DFT results

Calculations on N_Ti defect at a depth of 4.6 Å in Si/Ti-terminated C54-TiSi₂(131) (N relaxes to an off-site position, axes chosen so that a < b < c) with rev-vdW-DF2 yield a height of N above the clean surface's top atoms of -4.25 Å, a displacement of N from the lattice site of 1.37 Å, a distance from N to the nearest Si of 1.74 Å, a Bader charge of N of -1.97 e and a largest displacement of a host atom of 0.22 Å.